| crystal | space group | case | functional | remark | result |
|---|---|---|---|---|---|
| non-crystalline Ga-Zn oxide of metal composition Ga:Zn = 1:2 | - | O atom (neighbours Ga at 1.83 Å (which has 4 O), Zn at 1.95 Å (4 O), Zn at 1.96 Å (4 O), Zn at 2.38 Å (4 O); 2.55 Å from the defect) at interstitial H (charge -1; as H on metal; nearest metals Zn at 1.7 Å, Zn at 1.8 Å, Zn at 1.9 Å, Zn at 2.6 Å and Zn at 3.3 Å) | HSE06 ΔSCF on r²SCAN geometries | not checked against measurements; a learned potential made the glass; usually not the lowest form at this charge; without the cell's charged background, about 0.2 eV higher per unit of positive charge | ΔEB(O 1s) with respect to the pristine-film O average 0.25 eV |
| reaction Rh(MeCp)(chd)* → Rh(MeCp)* + chd* on Rh(111) precovered with 7.6 CO per nm² | - | 1.57 nm² cell, chd: 1,3-cyclohexadiene | harmonic transition-state theory on r²SCAN+rVV10//rev-vdW-DF2 | the same calculation in rev-vdW-DF2 missed its lab check on clean surfaces' barriers; the barrier may be too high, as the path starts above the reactants' lowest state; the slab's lower magnetic state isn't used; may be too fast, as any rise to the separated fragments isn't counted | base-10 logarithm of the forward reaction rate constant in s⁻¹ at 200 °C -0.6; base-10 logarithm of the forward reaction rate constant in s⁻¹ at 300 °C 1.6; base-10 logarithm of the forward reaction rate constant in s⁻¹ at 400 °C 3.2 |
| amorphous-phase In2O3 | - | In atom (bonded to 6 O at 2.11 to 2.29 Å), defect-free, melt-quenched sample 5 | HSE06 on r²SCAN geometries | such values missed their lab check, which had only other elements; a learned potential made the glass | C_Q (e²qQ/h) of ¹¹⁵In 145 MHz |
| ZrSi2 | Cmcm | phosphorus trapped by the zirconium vacancy | PBEsol on rescaled r²SCAN geometries | not checked against measurements | log₁₀(N_vac/N_host) for a trapped P fraction of 0.5 at T = 100 °C -35.1; log₁₀(N_vac/N_host) for a trapped P fraction of 0.5 at T = 400 °C -19.5; log₁₀(N_vac/N_host) for a trapped P fraction of 0.5 at T = 800 °C -12.3 |
| non-crystalline In-Ga oxide of metal composition In:Ga = 3:1 | - | O atom (neighbours In at 2.10 Å (which has 5 O), In at 2.18 Å (5 O), In at 2.35 Å (5 O), In at 2.38 Å (5 O); 2.6 Å from the defect) at an O vacancy holding two H (charge 0; as two H on metals; the missing O was bonded to 4 In; nearest metals In at 2.2 Å, In at 2.2 Å, In at 2.2 Å, In at 2.4 Å and In at 3.7 Å) | HSE06 ΔSCF on r²SCAN geometries | not checked against measurements; a learned potential made the glass | ΔEB(O 1s) with respect to the pristine-film O average -0.11 eV |
| Ge | - | substitutional molybdenum atom (MoGe), at the measured lattice, charge 0, spin 1, about Td symmetry, nucleus: Mo with 4 Ge at 2.48 to 2.49 Å, part of the defect and with the most spin | r²SCAN on HSE06 geometries | - | integrated spin magnetization in the atom's Voronoi volume 1.860 electrons |
| bare anatase TiO2(101) | - | Cl atom (in Cl2HSi; bonded to Si, and to Ti of the surface; one of 2 alike) of reacted SiHCl3 (split into Cl2HSi (on O and Ti) and Cl (on Ti)), coverage 0.86 per nm² | HSE06 ΔSCF on r²SCAN+rVV10 geometries | its lab check passed, but had no case like this; other products may be lower | Cl 2p3/2 BE (vs. E_vac of the adsorbate-free surface, one-point calibration to experiment) 205.59 eV |
| H2O* dissociation to OH* and H* on the Ir(111) surface at a Cp precoverage of 1.9 nm⁻² | - | cell cross-section 1.61 nm^2 | RPBE//rev-vdW-DF2 | not checked against measurements; the layer rearranges into a lower form than its reference; the layer has a lower arrangement that the search missed | ΔrE for separately adsorbed species 0.19 eV |
| vitreous ZnSnO3 | - | reaction Sn-O + NH3 → Sn-NH2 + H-O of one molecule with one Sn-O bond, saddle-point configuration, typical Sn–O bond 2.03 Å, attacked Sn with 6 O, leaving O bonded to 1 Zn and 2 Sn, angles to the bond 106° and 128° | r²SCAN+rVV10 | a learned potential made the glass; other bonds change too; a higher saddle may lie on the way | distance of the departing oxygen atom from the attacked tin atom 2.97 Å; separation between the Sn under attack and the incoming molecule's N 2.08 Å; internuclear distance r from the transferred H to the N of the attacking molecule 1.45 Å; distance between the leaving O and the transferred H 1.03 Å |
| otherwise H-covered diamond(110) surface | - | reaction NH2* → NH* + H* (decomposition of an adsorbed fragment; the group's H moves to a surface C atom that is bonded to its site) at two bonded surface atoms (C-NH2 and bare C), slab area 1.07 nm² per cell | transition-state theory on rev-vdW-DF2//r²SCAN+rVV10 | r2SCAN+rVV10 missed its lab check on barriers | log10 of the first-order rate constant for barrier crossing in 1/s at 700 °C 5.7; log10 of the first-order rate constant for barrier crossing in 1/s at 900 °C 6.9; log10 of the first-order rate constant for barrier crossing in 1/s at 1100 °C 7.8 |
| amorphous Al2O3 on an amorphous In3GaZn2O8 substrate | - | Al atom (bonded to 4 O at 1.72 to 1.85 Å; 2.2 Å from the defect's centre; 2.2 Å into the amorphous Al2O3 from the interface) at an O vacancy (charge +2; 2.1 Å into the amorphous Al2O3 from the interface) in a stack | PBEsol ΔSCF on HSE06 geometries | atoms' shifts narrowly missed their lab check; one small model of the interface; includes a wider rearrangement of the stack; atoms move off their sites; the frozen core made Al's shifts 12% off in test molecules | aluminum 2p binding energy minus its average over the interior of the amorphous Al2O3 lacking the defect 0.73 eV; initial-state Al 2p CLS vs. the mean line of the defect-free a-Al2O3 interior 0.77 eV; Al 2p final-state shift, referenced to the mean peak position in the interior of the pristine amorphous Al2O3 -0.04 eV |
| diffusion of the pair of substitutional S and a vacancy on Ni sites along the Σ5 (310)[001] symmetric tilt grain boundary in fluorite NiSi2 | - | - | r²SCAN | not checked against measurements; a path might leave an antisite behind; a lower path may exist | migration energy along [001] 3.01 eV; migration energy along [1-30] 3.03 eV |